Calculated properties

| Crystal | System | Theory | Remark | Ground-state C partial charge from intrinsic atomic orbitals [e] |
|---|---|---|---|---|
| SiO2 on 4H-SiC(0001) and (000-1) | C atom (bonded to 1 H at 1.09 Å and 3 Si at 1.86 to 1.87 Å; bonded to the added H; 3.9 Å into the 4H-SiC from the interface at the Si face (0001) of 4H-SiC) at a Si vacancy with added 2 H (charge 0; 3.0 Å into the 4H-SiC from the interface at the Si face (0001) of 4H-SiC) in a stack | HSE06 | one small model of the interface | -0.99 |